Computed values

With DFT (r2SCAN), we obtain for Hf diffusion along the Σ11 (113)[1-10] symmetric tilt grain boundary in fcc Rh (remark: this method missed its lab check) an energy penalty for substitutional occupancy by Hf relative to its most stable state there of 0.00 eV and a relative energy of the substitutional Hf–vacancy pair on Rh sites, referenced to the most stable Hf state there of 0.98 eV.